At the r²SCAN level, Ga3TlRb2F12 in R-3m shows a valence-band hole effective mass within the ab plane of 5.9 m_e and a hole mass parallel to the c-axis of 26 m_e.

At the r²SCAN level, Cs2PdSe2O6 in C2/m shows a mh* along b of 5.2 m_e.

According to r2SCAN+U, VInBaF6 in P3m1 has a valence-band hole effective mass within the ab plane of 3.4 m_e.

According to r2SCAN+rVV10, TaK3Po3Se in R3m has a valence-band hole effective mass within the ab plane of 0.45 m_e and a hole mass parallel to the c-axis of 1.5 m_e.

According to r²SCAN, PuBa2Li2O6 in R-3m has a valence-band hole effective mass within the ab plane of 2.7 m_e.

At the r2SCAN+U level, MoSn2NaF8 in P-1 shows a hole effective mass mh* at 8° to the [1−10] axis of 1.7 m_e, a hole mass 13° off the c-axis of 5.7 m_e and a hole effective mass mh* at 23° to the [110] axis of 20 m_e.

At the r²SCAN level, Cd2ScTaO6 in P21/c shows an effective hole mass along a direction 13° from the a axis of 3.8 m_e, a mh* along b of 5.0 m_e and a hole eff. mass (13° from ab-plane normal) of 7.4 m_e.

According to r2SCAN+rVV10, HgNaBrF2 in P2_1/m has a hole effective mass at 7° from the normal to the bc plane of 2.2 m_e, a mh* along b of 4.2 m_e and a hole mass 7° off the c-axis of 13 m_e.

At the r²SCAN level, HoB6O9(OH)3 in R3c shows a valence-band hole effective mass within the ab plane of 13 m_e and a hole mass parallel to the c-axis of 8.8 m_e.

According to r2SCAN+rVV10, CaSe in R3m has a valence-band hole effective mass within the ab plane of 1.8 m_e and a hole mass parallel to the c-axis of 0.25 m_e.

According to r2SCAN+U, Mn3CoMgO8 in C2/m has a hole effective mass mh* at 9° to the [10−1] axis of 1.1 m_e, a mh* along b of 1.4 m_e and a hole effective mass mh* at 26° to the [101] axis of 2.2 m_e.

At the r²SCAN level, MgGa2S4 in P-42m shows a valence-band hole effective mass within the ab plane of 1.0 m_e and a hole mass parallel to the c-axis of 9.9 m_e.

At the r²SCAN level, KH3FPO4 in P2_1/c shows a hole mass 2° off the c-axis of 31 m_e and a mh* along b of 47 m_e.

At the r2SCAN+U level, CrInBaF6 in P3m1 shows a valence-band hole effective mass within the ab plane of 2.1 m_e and a hole mass parallel to the c-axis of 3.6 m_e.

At the r2SCAN+U level, YCrO3 in C2/c shows a hole effective mass mh* at 11° to the [10−1] axis of 3.1 m_e, a mh* along b of 5.6 m_e and a hole effective mass mh* at 12° to the [101] axis of 5.7 m_e.

According to r2SCAN+U+rVV10, CsTlCoCl4 in P21/m has an effective hole mass along a direction 8° from the a axis of 1.0 m_e, a hole eff. mass (8° from ab-plane normal) of 2.1 m_e and a mh* along b of 5.6 m_e.

At the r2SCAN+rVV10 level, C12H8CdN2O4S in P-42_1m shows a valence-band hole effective mass within the ab plane of 1.4 m_e.

According to r2SCAN+rVV10, C12H14N2 in P2_1 has a hole eff. mass (a direction) of 2.6 m_e and a mh* along b of 3.4 m_e.

At the r²SCAN level, MgAg2CaCl6 in R3 shows a valence-band hole effective mass within the ab plane of 5.2 m_e and a hole mass parallel to the c-axis of 3.6 m_e.

According to r2SCAN+rVV10, Sc2Te3 in R-3m has a valence-band hole effective mass within the ab plane of 0.50 m_e and a hole mass parallel to the c-axis of 0.39 m_e.

At the r²SCAN level, Co3V2MgSb3 in Cc shows a hole mass 6° off the c-axis of 1.6 m_e, a hole effective mass at 6° from the normal to the bc plane of 8.6 m_e and a mh* along b of 10 m_e.

At the r2SCAN+rVV10 level, C18H20Cu2I2N2O4S2 in P-1 shows an effective hole mass along a direction 2° from the a axis of 4.2 m_e and an effective mass of holes at 4° to the b-axis of 34 m_e.

At the r2SCAN+rVV10 level, Tm2SiI2 in R-3m shows a valence-band hole effective mass within the ab plane of 0.55 m_e and a hole mass parallel to the c-axis of 9.6 m_e.

At the r2SCAN+rVV10 level, C15H15F3O in P2_1 shows a hole mass parallel to the c-axis of 9.3 m_e and a mh* along b of 12 m_e.

At the r²SCAN level, HgCu2S in I-42d shows a valence-band hole effective mass within the ab plane of 0.68 m_e and a hole mass parallel to the c-axis of 1.9 m_e.

At the r²SCAN level, TiGaCsO4 in Cm shows a hole eff. mass (9° from ab-plane normal) of 14 m_e, a mh* along b of 22 m_e and an effective hole mass along a direction 9° from the a axis of 43 m_e.

At the r2SCAN+rVV10 level, AlMnBa2S5 in Cmc2_1 shows a hole eff. mass (a direction) of 0.72 m_e and a hole mass parallel to the c-axis of 30 m_e.

At the r²SCAN level, AgCuF3 in P63/mmc shows a valence-band hole effective mass within the ab plane of 8.9 m_e and a hole mass parallel to the c-axis of 5.8 m_e.

At the r²SCAN level, RhErSr3O6 in R-3c shows a valence-band hole effective mass within the ab plane of 5.0 m_e and a hole mass parallel to the c-axis of 5.1 m_e.

At the r2SCAN+rVV10 level, Lu2CI2 in P-3m1 shows a valence-band hole effective mass within the ab plane of 0.45 m_e and a hole mass parallel to the c-axis of 3.2 m_e.

At the r2SCAN+U level, Ac2ZnMnO6 in C2/m shows a mh* along b of 1.0 m_e, a hole effective mass at 5° from the normal to the bc plane of 1.1 m_e and a hole mass 5° off the c-axis of 1.4 m_e.

At the r²SCAN level, PtCdLa2O6 in P2_1/c shows a mh* along b of 1.9 m_e, an effective hole mass along a direction 10° from the a axis of 2.1 m_e and a hole eff. mass (10° from ab-plane normal) of 2.6 m_e.